DFT results

According to r2SCAN meta-GGA, (111) cleavage with Sc replacing Al atoms at the fracture plane in aluminum in Fm-3m (1 Sc per 4 primitive in-plane unit cells (planar density 3.63 × 10¹⁴ cm⁻²), electrically neutral cell, fracture plane between layers initially 2.30 Å apart) has a decohesion energy without relaxation at a separation of 2.2 Å beyond the equilibrium interplanar spacing of 1.728 J m-2 and an ideal work of separation (rigid, fully separated) of 1.934 J m-2.

At the r2SCAN meta-GGA level, decohesion at a (10-10) layer of interstitial hydrogen atoms in aluminum nitride in P63mc (wurtzite-type, 2 H per planar primitive cell (12.95 at./nm²), electrically neutral cell, fracture through the 1.79 Å gap between atomic planes, Al and N in the outermost layer of each face) (remark: the guests' form in the crystal is probably only metastable) shows a decohesion energy without relaxation at a separation of 0.25 Å beyond the equilibrium interplanar spacing of 0.451 J m-2, a decohesion energy without relaxation at a separation of 0.45 Å beyond the equilibrium interplanar spacing of 1.111 J m-2, a decohesion energy without relaxation at a separation of 0.65 Å beyond the equilibrium interplanar spacing of 1.790 J m-2, a decohesion energy without relaxation at a separation of 0.9 Å beyond the equilibrium interplanar spacing of 2.536 J m-2, a decohesion energy without relaxation at a separation of 1.4 Å beyond the equilibrium interplanar spacing of 3.546 J m-2 and a decohesion energy without relaxation at a separation of 2.2 Å beyond the equilibrium interplanar spacing of 4.229 J m-2.

At the r2SCAN meta-GGA level, (111) cleavage with P replacing Si atoms at the fracture plane in silicon in Fd-3m (1 P per 4 primitive in-plane unit cells (planar density 1.95 × 10¹⁴ cm⁻²), electrically neutral cell, fracture plane between layers initially 2.36 Å apart) shows an ideal work of separation (rigid, fully separated) of 2.708 J m-2.

At the r2SCAN meta-GGA level, cleavage through a sheet of interstitial F in the (111) plane of Cu in Fm-3m (4.52 F per nm² or 1 per 4 primitive cells of the plane, neutral cell, cut between atomic planes 2.06 Å apart) shows a decohesion energy without relaxation at a separation of 0.25 Å beyond the equilibrium interplanar spacing of 0.104 J m-2, a decohesion energy without relaxation at a separation of 0.45 Å beyond the equilibrium interplanar spacing of 0.260 J m-2, a decohesion energy without relaxation at a separation of 0.65 Å beyond the equilibrium interplanar spacing of 0.425 J m-2, a decohesion energy without relaxation at a separation of 0.9 Å beyond the equilibrium interplanar spacing of 0.612 J m-2, a decohesion energy without relaxation at a separation of 1.4 Å beyond the equilibrium interplanar spacing of 0.891 J m-2 and a decohesion energy without relaxation at a separation of 2.2 Å beyond the equilibrium interplanar spacing of 1.115 J m-2.

According to DFT (PBEsol), (0001) cleavage with Sn replacing Co atoms at the fracture plane in cobalt in P63/mmc (1 Sn per 4 primitive in-plane unit cells (planar density 4.78 × 10¹⁴ cm⁻²), electrically neutral cell, fracture plane between layers initially 1.98 Å apart) has a decohesion energy without relaxation at a separation of 0.25 Å beyond the equilibrium interplanar spacing of 0.368 J m-2, a decohesion energy without relaxation at a separation of 0.45 Å beyond the equilibrium interplanar spacing of 0.923 J m-2, a decohesion energy without relaxation at a separation of 0.51 Å beyond the equilibrium interplanar spacing of 1.104 J m-2, a decohesion energy without relaxation at a separation of 0.65 Å beyond the equilibrium interplanar spacing of 1.521 J m-2, a decohesion energy without relaxation at a separation of 0.9 Å beyond the equilibrium interplanar spacing of 2.196 J m-2 and a decohesion energy without relaxation at a separation of 1.4 Å beyond the equilibrium interplanar spacing of 3.155 J m-2.

At the r2SCAN meta-GGA level, mode I cleavage on (110) in ruthenium in Fm-3m (fracture between adjacent planes of atoms initially 1.34 Å apart) shows a decohesion energy without relaxation at a separation of 0.15 Å beyond the equilibrium interplanar spacing of 0.180 J m-2, a decohesion energy without relaxation at a separation of 0.3 Å beyond the equilibrium interplanar spacing of 0.603 J m-2, a decohesion energy without relaxation at a separation of 0.45 Å beyond the equilibrium interplanar spacing of 1.139 J m-2, a decohesion energy without relaxation at a separation of 0.55 Å beyond the equilibrium interplanar spacing of 1.521 J m-2, a decohesion energy without relaxation at a separation of 0.6 Å beyond the equilibrium interplanar spacing of 1.712 J m-2 and a decohesion energy without relaxation at a separation of 0.8 Å beyond the equilibrium interplanar spacing of 2.457 J m-2.

According to r2SCAN meta-GGA, mode I cleavage on (0001) in beryllium in P63/mmc (fracture between adjacent planes of atoms initially 1.78 Å apart) has a decohesion energy without relaxation at a separation of 1.05 Å beyond the equilibrium interplanar spacing of 2.870 J m-2, a decohesion energy without relaxation at a separation of 1.4 Å beyond the equilibrium interplanar spacing of 3.248 J m-2, a decohesion energy without relaxation at a separation of 1.9 Å beyond the equilibrium interplanar spacing of 3.464 J m-2, a decohesion energy without relaxation at a separation of 2.6 Å beyond the equilibrium interplanar spacing of 3.585 J m-2, a decohesion energy without relaxation at a separation of 3.6 Å beyond the equilibrium interplanar spacing of 3.655 J m-2 and an ideal work of separation (rigid, fully separated) of 3.679 J m-2.

At the r2SCAN meta-GGA level, cleavage on the (111) plane of RuAl in Pm-3m (cut between atomic planes 0.86 Å apart, with Ru outermost on one side and Al on the other) (remark: r2SCAN probably overstates the clean faces' magnetism) shows a decohesion energy without relaxation at a separation of 0.15 Å beyond the equilibrium interplanar spacing of 0.151 J m-2, a decohesion energy without relaxation at a separation of 0.3 Å beyond the equilibrium interplanar spacing of 0.515 J m-2, a decohesion energy without relaxation at a separation of 0.45 Å beyond the equilibrium interplanar spacing of 0.996 J m-2, a decohesion energy without relaxation at a separation of 0.6 Å beyond the equilibrium interplanar spacing of 1.528 J m-2, a decohesion energy without relaxation at a separation of 0.64 Å beyond the equilibrium interplanar spacing of 1.674 J m-2 and a decohesion energy without relaxation at a separation of 0.8 Å beyond the equilibrium interplanar spacing of 2.245 J m-2.

At the r2SCAN meta-GGA level, mode I cleavage on (100) in tantalum nitride in Fm-3m (cleavage across an interplanar gap of 2.20 Å, exposing Ta and N atoms on each side) (remark: in r2SCAN the structure is unstable, or nearly so, even before it's strained; r2SCAN probably overstates the clean faces' magnetism) shows a decohesion energy without relaxation at a separation of 0.15 Å beyond the equilibrium interplanar spacing of 0.251 J m-2, a decohesion energy without relaxation at a separation of 0.3 Å beyond the equilibrium interplanar spacing of 0.756 J m-2, a decohesion energy without relaxation at a separation of 0.45 Å beyond the equilibrium interplanar spacing of 1.300 J m-2, a decohesion energy without relaxation at a separation of 0.6 Å beyond the equilibrium interplanar spacing of 1.758 J m-2, a decohesion energy without relaxation at a separation of 0.8 Å beyond the equilibrium interplanar spacing of 2.175 J m-2 and a decohesion energy without relaxation at a separation of 1.05 Å beyond the equilibrium interplanar spacing of 2.444 J m-2.